Zn2SnON2 [I-4m2]; r²SCAN; formation energy per atom -0.6 eV atom⁻¹
MgMnNi4Ge2 [Fd-3m, no. 227]; r²SCAN; formation energy per atom -0.3 eV atom⁻¹
TlInN [P-3m1, no. 164], NSP calculation; r²SCAN; formation energy per atom 0.2 eV atom⁻¹
Rh3IrP4Te4 [R3, no. 146]; r²SCAN; formation energy per atom -0.6 eV atom⁻¹
Pt4Te3Se [R3m, no. 160]; r²SCAN+D4; formation energy per atom -0.4 eV atom⁻¹
Fe2Co [I4/mmm, no. 139]; r²SCAN; formation energy per atom -0.2 eV atom⁻¹
TaSi2P4 [R3m, no. 160]; r²SCAN+D4; formation energy per atom -0.4 eV atom⁻¹
In4GaN5 [P21, no. 4]; r²SCAN+rVV10; formation energy per atom -0.2 eV atom⁻¹
Pb4Bi3Fe2Cr3O16 [Cm, no. 8]; r²SCAN+U; formation energy per atom -1.6 eV atom⁻¹
KZnAs [P63/mmc]; r²SCAN+rVV10; formation energy per atom -0.6 eV atom⁻¹
Ta3C2 [P-3m1, no. 164]; r²SCAN; formation energy per atom -0.7 eV atom⁻¹
Al3BS6 [P63, no. 173]; r²SCAN; formation energy per atom -1.0 eV atom⁻¹
MnNbTe [F-43m, no. 216]; r²SCAN+rVV10; formation energy per atom -0.1 eV atom⁻¹
SiNOF5 [P1]; r²SCAN+rVV10; formation energy per atom -2.3 eV atom⁻¹
Mg2Ga2(CN2)5 [P-1, no. 2]; r²SCANh; formation energy per atom -0.3 eV atom⁻¹
AlTa2O6 [P42/mnm, no. 136]; r²SCAN; formation energy per atom -3.1 eV atom⁻¹